First-principles data

Q: What does mBEEF give for ScRhAu₂ (No. 123) (+3% [110] uniaxial strain)?
A: The density of electronic states g(E) within roughly 0.2 eV on either side of the Fermi level is 0.129 states/eV per atom, the strain energy is 4.781 meV atom⁻¹ and the applied uniaxial stress (σ > 0 for tension) is 3.249 GPa.

Task: estimate the SCAN+rVV10 result for ZrTa₂Ga₄ (No. 139).
Answer: density of electronic states g(E) within roughly 0.2 eV on either side of the Fermi level 0.217 states/eV per atom

Q: What does DFT (PBEsol) give for Sr₂BaAl (No. 99)?
A: The density of electronic states g(E) within roughly 0.2 eV on either side of the Fermi level is 0.933 states/eV per atom, the ⟨vF⟩ is 2.682 10⁵ m/s, the shear modulus (VRH average) is 10.96 GPa, the Young's modulus E in the Hill approximation is 26.92 GPa, the elastic stiffness constant C11 is 31.46 GPa and the elastic stiffness constant C12 is 8.28 GPa.

Q: What does HISS give for PtAg₃ (No. 221) (+2% uniaxial deformation along [001], cell otherwise fixed)?
A: The density of electronic states g(E) within roughly 0.2 eV on either side of the Fermi level is 0.229 states/eV per atom, the ⟨vF⟩ is 12.13 10⁵ m/s, the strain energy is 2.824 meV atom⁻¹ and the applied uniaxial stress (σ > 0 for tension) is 2.799 GPa.